Computed values

With DFT-r2SCAN, we obtain for Zn2AuAg (I-4m2, No. 119) a heat of formation of -0.15 eV atom⁻¹. With DFT-r2SCAN, we obtain for chromous chloride (CrCl2) (Pnnm, No. 58) a bulk modulus B_0 of 20 GPa. With DFT-r2SCAN, we obtain for the orthorhombic perovskite sodium tantalum oxide(110) surface (Pnma, No. 62) a surface energy of 1.10 J/m^2. With DFT-r2SCAN, we obtain for Ru2Rh2BeSi2 (Pnma) a shear modulus G of 113 GPa and a Young's modulus (Y) of 294 GPa. With DFT-r2SCAN, we obtain for ZrCuSiAs-type ZnLaAsO (temperature: 300) a κ_L along the highest-κ direction at 300 K (r2SCAN, BTE) of 7.36 W/m-K, an average lattice thermal conductivity κ_L at 300 K without isotope scattering (Boltzmann transport equation, r2SCAN) of 5.98 W/m-K, a relative weight of four-phonon processes in the scattering of heat-conducting phonons at 300 K (r2SCAN Boltzmann transport) of 6.7 %, a cutoff MFP giving half of the total lattice thermal conductivity at 300 K by the BTE with the r2SCAN meta-GGA of 20.0 nm, an aa component of the lattice thermal conductivity tensor at 300 K (BTE with r2SCAN force constants) of 7.36 W/m-K and a BTE-calculated b-direction phonon thermal conductivity κ_ph at 300 K in r2SCAN of 7.36 W/m-K. Calculations on AlBeB (F-43m, No. 216) with DFT-r2SCAN yield a magnetization M of 0.00 μ_B/atom. Calculations on the (001) surface of FeSbO3 (Pnma) with r2SCAN+U yield an IP of 5.51 eV. With DFT-r2SCAN, we obtain for VFe2Co (F-43m) a magnetization M of 1.44 μ_B/atom. With DFT-r2SCAN, we obtain for Be2CuNi2Sc (Cmmm, No. 65) a cell volume per atom of 11.8 Å^3/atom. With r2SCANh, we obtain for rutile titania (P42/mnm, No. 136) a calculated energy band gap of 3.10 eV. Experimentally, it has a band gap of 3.0 eV (rutile, bulk). Calculations on SnCu2BaTe4 (Ama2, No. 40) (temperature: 300, bands: hse06, carriers: holes, doping: 19) with AMSET without the carriers' screening of phonons (r2SCAN's bands fitted to HSE06's, with spin-orbit coupling) yield a p-type carrier mobility at 300 K computed with AMSET of 79 cm²/Vs, a second-best-axis μ_p at 300 K computed with AMSET of 45 cm²/Vs, a POP share of the total hole scattering rate at 300 K (pure crystal) of 96 %, a polar optical phonon scattering rate of holes in the pure crystal at 300 K of 39.9 per ps, an AMSET carrier mobility at a p-type doping level of 10¹⁹ cm⁻³ and T = 300 K of 51 cm²/Vs and a p-type conductivity at p = 10¹⁹ cm⁻³ and 300 K (AMSET) of 81 S/cm. With DFT-HSE06, we obtain for Ta2O5 (C2/c) a heat of formation of -2.95 eV atom⁻¹. As measured, Ta2O5 (phase not stated) has a formation enthalpy of -488.8 kcal/mol (298 K, combustion calorimetry). With DFT-r2SCAN, we obtain for BiTa3S6 (P63/mcm) a mass per unit volume of 7.54 g/cc, a formation energy ΔE_cp relative to the most competing phases of 22 meV per atom and an atomisation energy per atom of 5.47 eV atom⁻¹. With DFT-r2SCAN, we obtain for ZnBe2Se3 (Imm2) an ε_∞ (r2SCAN) of 5.86. Calculations on calcium nitride (Ca3N2) (C2/m, No. 12) with DFT-r2SCAN yield a mass per unit volume of 2.88 g/cc, a formation energy ΔE_cp relative to the most competing phases of 39 meV per atom and an atomisation energy per atom of 4.08 eV atom⁻¹. As measured, Ca3N2 (γ) has a density of 2.63 g/cm³ (X-ray). With DFT-r2SCAN, we obtain for Gd4Sc4W3MoO24 (P1) a cell volume per atom of 12.3 Å^3/atom.